First-principles data

1. MoHg6 [Fm-3m]: GGA-PBEsol a-axis length 8.473 Å, density 14.19 g/cm^3, nearest-neighbor distance averaged over all atoms 2.996 Å
2. fluorite cadmium fluoride, -4.5% [110] uniaxial strain: HSE06@PBE calculated VBM–CBM gap 5.08 eV; vs experiment: unstrained CdF2 (Fm-3m): band gap 8.0 eV (approximate value)
3. HfSnGe2O8 [Cmm2]: HSE06@PBE calculated E<sub>g</sub> (direct) 3.602 eV
4. RbNiF3 [P63/mmc]: PBEsol+U highest spin moment of any atom 1.753 μB